Simulation summary

Calculations on Ni4Pd [Immm] with DFT-r2SCAN yield a modulus of elasticity in shear of 89.0 GPa, a Young modulus of 233 GPa, a Poisson ratio (ν) of 0.31, a crystal density of 9.84 g/cm³, a bulk modulus of 206 GPa and a universal anisotropy index (5G_V/GR + KV/KR − 6) of 0.84. With DFT-r2SCAN, we obtain for ordered Nb₂W₀.₅Mo₂.₅ [P4/mmm, No. 123] a C11 of 421 GPa, a C12 of 150 GPa, a C13 of 147 GPa, a C33 of 417 GPa, a C44 of 66.3 GPa and a C66 of 73.6 GPa. Calculations on Na₄Sc₃TcO₈ [R3̄m, No. 166] with DFT-r2SCAN yield a formation energy from the elements of -2.7 eV atom⁻¹. Calculations on Y2Fe12Co5 [R-3m] with DFT-r2SCAN yield a m(Y) of -0.36 Bohr magnetons. Calculations on TiAgB [P3̄m1, No. 164] with DFT-r2SCAN yield a real part of the relative permittivity at 633 nm of -6.7 and an imaginary permittivity ε″ at 633 nm of 12. Calculations on K2SrCdBiSb [Pmc21] with r²SCAN+rVV10 yield an EFG tensor eigenvalue Vzz for Bi of -45.0 ×10²¹ V/m², an EFG asymmetry parameter η at the Bi site of 0.64, a modulus of the bismuth nuclear quadrupole coupling e²Qq/h of 460 MHz, a highest nuclear quadrupole resonance frequency of bismuth of 74.0 MHz, an EFG tensor eigenvalue Vzz for Sb of 20.1 ×10²¹ V/m² and an EFG asymmetry parameter η at the Sb site of 0.90. With DFT-HSE06, we obtain for K₄Co₃F₁₂ [C2/m, No. 12] a largest unsigned sphere-projected magnetic moment among cobalt sites of 3.14 Bohr magnetons and a largest unsigned sphere-projected magnetic moment among fluorine sites of 0.15 Bohr magnetons. With r²SCAN+rVV10, we obtain for NaVTe₂ [C2/m, No. 12] a saturation magnetization of 0.23 T and a spin polarization at the Fermi level of 78 %. Calculations on Mg₃IrAl₃Ge₂ [P6̄2m, No. 189] with DFT-r2SCAN yield a cell volume per atom of 17 Å^3/atom. Calculations on magnesium telluride (MgTe) [P6₃/mmc, No. 194] with r²SCAN+rVV10 yield a me* in the ab plane of 0.27 m_0 and an electron effective mass along the c axis of 0.24 m_0. Calculations on La₃NiSn₇ [Amm2, No. 38] with DFT-r2SCAN yield a number of electrons in occupied 5d states per La atom of 2.3, an occupied La 5d band center relative to the Fermi level of -2.32 eV, a number of electrons in occupied 4f states per La atom of 0.2, an occupied La 4f band center relative to the Fermi level of -1.42 eV, a number of electrons in occupied 3d states per Ni atom of 8.9 and an occupied Ni 3d band center relative to the Fermi level of -2.11 eV. With DFT-r2SCAN, we obtain for YBi₃V₄O₁₆ [C222, No. 21] an energy separation ΔE to the next valence band of 0.05 eV. Calculations on LiAgIrF₆ [C2/c, No. 15] with DFT-r2SCAN yield an electron effective mass of 7.20 m_0. With DFT-r2SCAN, we obtain for Ni5Pt [Cmmm] a volume dependence of the magnetic moment, ∂ln m/∂ln V of 1.03 and a bulk modulus of 221 GPa. With r²SCAN+rVV10, we obtain for La₂PtSe [R3̄m, No. 166] an average Bader charge of La of 1.60 e, an average Bader charge of Pt of -1.82 e and an average Bader charge of Se of -1.38 e. Calculations on LaCeNi₂Ge₄ [Amm2, No. 38] with DFT-r2SCAN yield an average Bader charge of La of 1.51 e, an average Bader charge of Ce of 1.50 e, an average Bader charge of Ni of -0.47 e and an average Bader charge of Ge of -0.52 e.